According to r²SCAN, α-PbO2-type GeO2 in No. 60 has a density of 6.35 g/cm³, an energy above competing phases of 36 meV/atom and a cohesive energy of 4.97 eV/atom. When GeO2 (amorphous, vitreous) is measured, the density is 3.637 g/cm³ (298 K). When GeO2 (phase not stated) is measured, the cohesive energy is 5.01 eV per atom (heats of formation).

At the r²SCAN level, BaMg3Hg2 in No. 12 shows a density of 6.20 g/cm³, an energy above competing phases of 11 meV/atom, a cohesive energy of 1.69 eV/atom and a states at Fermi level of 0.57 per eV per atom.

According to r2SCAN+rVV10, ZrGeTe4 in No. 36 has a density of 6.23 g/cm³, an energy above competing phases of -25 meV/atom and a cohesive energy of 3.94 eV/atom.

According to r2SCAN+rVV10, HfS3 in No. 11 has a density of 5.58 g/cm³, an energy above competing phases of -39 meV/atom and a cohesive energy of 5.37 eV/atom. As measured, HfS3 (P21/m) has a density of 5.7 g/cm³.

At the r²SCAN level, MnAl4 in No. 87 shows a density of 3.65 g/cm³, an energy above competing phases of 36 meV/atom, a cohesive energy of 3.67 eV/atom and a states at Fermi level of 0.44 per eV per atom. Experimentally, MnAl4 (phase not stated) has a density of 3.624 g/cm³ (X-ray).

According to r²SCAN, Er2Ni2Sn in No. 127 has a density of 9.98 g/cm³, an energy above competing phases of 18 meV/atom and a states at Fermi level of 0.54 per eV per atom.

At the optB86b-vdW level, SrCu2 in No. 191 shows a density of 5.46 g/cm³, an energy above competing phases of -2 meV/atom and a states at Fermi level of 0.37 per eV per atom.

According to r²SCAN, L12-ordered NiPt3 has a density of 18.73 g/cm³, an energy above competing phases of 13 meV/atom, a cohesive energy of 5.51 eV/atom and a states at Fermi level of 1.30 per eV per atom.